tetragonal CCrNTi (P4/mmm), -2% axial strain in the [100] direction by PET-OMat-S (machine-learned potential) (remark: not the ground state) => energy relative to the unstrained cell 3.064 meV/atom, uniaxial stress, positive in tension -5.284 GPa
Sc4InN5 (R-3m), +2% biaxial strain in the (0001) plane by PET-OMat-S (machine-learned potential) => energy relative to the unstrained cell 12.32 meV/atom, mean in-plane stress, positive in tension 8.127 GPa